DFT results

PBE0 run on monoclinic F2Fe2O8STe (space group C2, monoclinic) (remark: not the ground state) finished: net magnetic moment μ = 0.7 μB/atom
DFT-LDA run on tetragonal CoMn2Ni (space group P4/mmm, tetragonal), (110)-oriented surface, thickness t = 8.1 Å finished: net magnetic moment μ = 2.0 μB/atom